Computed values

BaGeSb in P$\bar{6}$m2, No. 187
functional: DFT (PBEsol)
average volume per atom: 31.7 Å^3/atom

Cu$_2$InAlTeSe$_3$ in P1, No. 1
functional: MACE-MPA-0+D3(BJ) (machine-learned potential)
average volume per atom: 24.2 Å^3/atom